CaHg2F6 (P-62m) by r2SCAN+rVV10 => density 8.30 g/cm³, energy above competing phases -11 meV/atom, cohesive energy 3.55 eV/atom
spinel CoRh₂O₄ by PBE => density 6.97 g/cm³, energy above competing phases 87 meV/atom, cohesive energy 4.85 eV/atom
orthorhombic KCrVF₆ (No. 36) by r2SCAN+U => density 3.14 g/cm³, energy above competing phases 58 meV/atom
tetragonal MgRh₄SbAs₂ (No. 123) by PBE => density 8.26 g/cm³, energy above competing phases 102 meV/atom, cohesive energy 4.57 eV/atom, states at Fermi level 0.42 per eV per atom
cubic Mn₂FeO₄ (No. 227) by r2SCAN => density 5.09 g/cm³, energy above competing phases 3 meV/atom, cohesive energy 5.15 eV/atom, states at Fermi level 0.42 per eV per atom
rhombohedral Hg₃FeF₆ (No. 148) by r2SCAN+U => density 6.91 g/cm³, energy above competing phases 97 meV/atom
cubic ordered Li₂Ba₀.₅Sr₀.₅ (No. 216) by r2SCAN => density 2.03 g/cm³, energy above competing phases 14 meV/atom, cohesive energy 1.68 eV/atom, states at Fermi level 0.68 per eV per atom
KMg4Sb3 (R-3m) by PBE => density 3.34 g/cm³, cohesive energy 2.34 eV/atom
nitratine (NaNO3) (R-3c) by PBE => density 2.14 g/cm³, energy above competing phases -244 meV/atom, cohesive energy 4.10 eV/atom [measured: density = 2.26 g/cm³ (293 to 298 K), cohesive energy = 1795.4 kJ/mol (enthalpy of atomisation at 298 K)]
rhombohedral LuAlO₃ (No. 161) by r2SCAN => density 8.30 g/cm³, energy above competing phases 60 meV/atom, cohesive energy 6.85 eV/atom [measured: LuAlO3 (perovskite, Pnma): density = 8.34 g/cm³ (single crystal)]
orthorhombic Co₄NiPt (No. 38) by r2SCAN => density 11.74 g/cm³, energy above competing phases 34 meV/atom, cohesive energy 4.92 eV/atom, states at Fermi level 0.55 per eV per atom
triclinic CeCrTaO₆ (No. 2) by PBE => density 6.56 g/cm³, cohesive energy 6.71 eV/atom
tetragonal La₂Ti₂O₇ (No. 139) by r2SCAN+U => density 5.32 g/cm³, energy above competing phases 83 meV/atom [measured: La2Ti2O7 (P21): density = 5.6 g/cm³]
cubic CoAlF₆ (No. 225), non-spin-polarized by PBE => density 3.35 g/cm³, cohesive energy 4.47 eV/atom
tetragonal La₂Ni₂InH₅ (No. 127) by r2SCAN => density 6.48 g/cm³, cohesive energy 3.55 eV/atom, states at Fermi level 0.529 per eV per atom
cubic Ba₂FeUO₆ (No. 225) by PBE => density 7.34 g/cm³, energy above competing phases 50 meV/atom, cohesive energy 6.05 eV/atom, states at Fermi level 0.83 per eV per atom
tetragonal LuAgOSe (No. 129) by r2SCAN+rVV10 => density 9.02 g/cm³, energy above competing phases 57 meV/atom, cohesive energy 5.45 eV/atom
orthorhombic BaCuScSe₃ (No. 63) by vdW-DF3-opt2 => density 5.66 g/cm³, energy above competing phases -51 meV/atom
Ti2Nb (I4/mmm) by PBE => density 5.97 g/cm³, energy above competing phases 64 meV/atom, cohesive energy 5.79 eV/atom, states at Fermi level 1.97 per eV per atom
monoclinic Mg₂NbN₃ (No. 15) by PBE => density 4.83 g/cm³, energy above competing phases 43 meV/atom, cohesive energy 5.28 eV/atom
Li2BaMn2As3 (P-4m2) by r2SCAN => density 4.70 g/cm³, cohesive energy 3.36 eV/atom, states at Fermi level 0.209 per eV per atom
orthorhombic Ho₄OsZn₃ (No. 65) by r2SCAN => density 10.21 g/cm³, energy above competing phases -1 meV/atom, states at Fermi level 0.53 per eV per atom
C15 LuCo₂ by PBE => density 10.99 g/cm³, cohesive energy 5.01 eV/atom, states at Fermi level 1.12 per eV per atom
triclinic Sr₁₂(O₂)₁₃ (No. 2) by r2SCAN => density 4.33 g/cm³, energy above competing phases 34 meV/atom, cohesive energy 4.47 eV/atom
full-Heusler Pd₂TiSn by r2SCAN => density 9.53 g/cm³, energy above competing phases 25 meV/atom, cohesive energy 4.64 eV/atom, states at Fermi level 0.57 per eV per atom
tetragonal Li₂Mn₂OS₂ (No. 139) by r2SCAN+rVV10 => density 3.24 g/cm³, energy above competing phases 77 meV/atom, cohesive energy 4.18 eV/atom
monoclinic NaFeF₄ (No. 15) by r2SCAN+U => density 3.43 g/cm³ [measured: NaFeF4 (NaNbO2F2 type, P21/c): density = 3.28 g/cm³ (single crystal, measured density)]
BaZnF4 (Cmc21) by r2SCAN => density 5.21 g/cm³, energy above competing phases 2 meV/atom, cohesive energy 4.58 eV/atom
rhombohedral KPF₆ (No. 166) by PBE => density 2.61 g/cm³, energy above competing phases -159 meV/atom, cohesive energy 4.19 eV/atom [measured: KPF6 (α, cubic, Pa-3): density = 2.591 g/cm³]
orthorhombic Rh₃P (No. 62) by r2SCAN => density 10.47 g/cm³, energy above competing phases 142 meV/atom, cohesive energy 5.42 eV/atom, states at Fermi level 0.91 per eV per atom
monoclinic PbCl₄ (No. 15) by PBE => density 2.65 g/cm³, energy above competing phases 54 meV/atom, cohesive energy 2.40 eV/atom
monoclinic TlCdO₂Cl (No. 11), non-spin-polarized by rev-vdW-DF2 => density 7.08 g/cm³, states at Fermi level 0.021 per eV per atom